DFT results

According to DFT-HSE06, Li2SiTe3 [Cc] has a calculated band gap Eg of 2.3 eV.
At the r2SCAN+rVV10 level, Fe₅B₆ [Cmmm, orthorhombic] shows a formation energy of -0.2 eV per atom.
According to HSE06+D3, Ta₃TeI₆Br [P3m1, trigonal] has a net spin moment of 0.0 μB/atom.
At the r2SCAN+D4 level, Cu₂MoSe₄ [I4̄2m, tetragonal] shows a net spin moment of 0.0 μB/atom.
According to r2SCAN+rVV10, AuInSe₂ [Ibam, orthorhombic] has a mass per unit volume of 7.38 g/cm³, an energy above the convex hull of competing phases of 5 meV/atom and a cohesive energy Ec of 3.40 eV per atom.
At the DFT-r2SCAN level, a CeNiC₂(102) slab [Amm2, orthorhombic] shows a surface energy γ of 1.4 J/m^2.
According to r2SCAN+U, LiBa₂ScO₄ [P4/mmm, tetragonal] has a calculated smallest valence-to-conduction band separation at the same k-point of 2.40 eV.
According to DFT-r2SCAN, ZrTc [Pm-3m] has a shear modulus of 71 GPa and an E of 187 GPa.